PET-OMat-S (machine-learned potential) predicts that tetragonal CoAu3AgCd3 (No. 99) has an elastic constant C44 of 36.45 GPa.

PET-OMAD-S (machine-learned potential) predicts that trigonal ordered GaP0.5As0.5 (No. 156) has an elastic constant C44 of 32.77 GPa, a Poisson's ratio (Hill average) of 0.260, a Vickers hardness (empirical estimate) of 6.061 GPa, a longitudinal speed of sound in a polycrystal of 5.093 km/s, a transverse speed of sound in a polycrystal of 2.902 km/s and an elastic Debye temperature of 346.0 K.

MACE-MPA-0 (machine-learned potential) gives rhombohedral Ru2Co2PtSi10 (No. 160) an elastic constant C44 of 32.00 GPa, a Poisson's ratio (Hill average) of 0.443, a longitudinal speed of sound in a polycrystal of 5.557 km/s, a transverse speed of sound in a polycrystal of 1.782 km/s and an elastic Debye temperature of 247.5 K.

PET-OMat-S (machine-learned potential) gives rhombohedral Re3FeSi4 (No. 146) an elastic constant C44 of 90.83 GPa, a Poisson's ratio (Hill average) of 0.315, a longitudinal speed of sound in a polycrystal of 5.572 km/s, a transverse speed of sound in a polycrystal of 2.896 km/s and an elastic Debye temperature of 407.4 K.